Calculated properties

crystal	case	method	remark	result
substitutional carbon (C_O) with additional hydrogen near the a-Al2O3/a-InGa3Zn2O8 heterointerface	1.0 angstroms inside the InGa3Zn2O8 (amorphous) from interface 1	HSE06 hybrid DFT	one site in one model; a metastable level; the passivant doesn't stay bonded at the defect; includes a wider rearrangement of the stack; an unsure charge correction; its depth differs with its charge; this method missed its lab check	defect level (+6/+5) above E_V of a-InGa3Zn2O8 1.59 eV
Zn_Hf near the a-HfO2/a-InGa3Zn2O8 interface	interface 2, depth 0.9 Å into a-HfO2, 6 oxygen neighbors	HSE06 hybrid DFT	one site in one model; a metastable level; this method missed its lab check	defect level (-1/-2) above E_V of a-InGa3Zn2O8 1.33 eV; trap depth below the conduction band of amorphous InGa3Zn2O8, -1/-2 transition 1.53 eV; defect level (-1/-2) above E_V of a-HfO2 1.26 eV; trap depth below the conduction band of amorphous HfO2, -1/-2 transition 4.30 eV